DFT results

1. Ag₂Ga₂SeS₃ (space group C2), Hg substituting for Ga (HgGa): the study of a defect in HSE06 (with r2SCAN's lattice and size correction) defect's donor level by HSE06, below the conduction-band bottom 1.84 eV, defect's acceptor level by HSE06, above the valence-band top 0.38 eV, defect's deepest level by HSE06, from the nearer band edge 0.38 eV
2. ilmenite-type LiNbO₃ (space group R-3), antisite Li on the Nb sublattice (LiNb): the study of a defect in HSE06 (with r2SCAN's lattice and size correction) defect's donor level by HSE06, below the conduction-band bottom 3.59 eV, defect's acceptor level by HSE06, above the valence-band top 2.13 eV, defect's deepest level by HSE06, from the nearer band edge 2.13 eV
3. baddeleyite (ZrO₂), Sb substituting for Zr (SbZr): the study of a defect in HSE06 (with r2SCAN's lattice and size correction) defect's donor level by HSE06, below the conduction-band bottom 2.08 eV, defect's acceptor level by HSE06, above the valence-band top 3.17 eV, defect's deepest level by HSE06, from the nearer band edge 2.08 eV
4. ordered Ga₀.₇₅Al₀.₂₅N (space group Pm), Ti substituting for Al (TiAl): the study of a defect in HSE06 (with r2SCAN's lattice and size correction) defect's donor level by HSE06, below the conduction-band bottom 0.69 eV, defect's deepest level by HSE06, from the nearer band edge 0.69 eV
5. In3GaSb4 (space group I-42m), interstitial P: a hydrogen-like model (on r2SCAN+rVV10's band mass) (remark: a hydrogen-like estimate) defect's donor level by HSE06, below the conduction-band bottom 0.00 eV, defect's deepest level by HSE06, from the nearer band edge 0.00 eV
6. 3C-SiC, vanadium substituting for Si: the study of a defect in HSE06 (with r2SCAN's lattice and size correction) defect's donor level by HSE06, below the conduction-band bottom 1.07 eV, defect's acceptor level by HSE06, above the valence-band top 2.12 eV, defect's deepest level by HSE06, from the nearer band edge 1.07 eV
7. CdAlSbSe (space group R3m), Os substituting for Cd (OsCd): the study of a defect in HSE06 (with r2SCAN's lattice and size correction) defect's donor level by HSE06, below the conduction-band bottom 0.72 eV, defect's acceptor level by HSE06, above the valence-band top 1.05 eV, defect's deepest level by HSE06, from the nearer band edge 0.56 eV